DFT results

## F2MnSr2Te2 in P-4m2, Cr substitutional on Mn (Cr_Mn), 1 in 4
vdW-DF2 results
net spin magnetization integrated over the cell: 1 μB
largest local spin magnetic moment μ_spin: 4.231 μB

## GePb4Te5 in I4, (110) surface, 7.1 Å film
DFT-PBEsol results
CBM depth below vacuum: 3.53 eV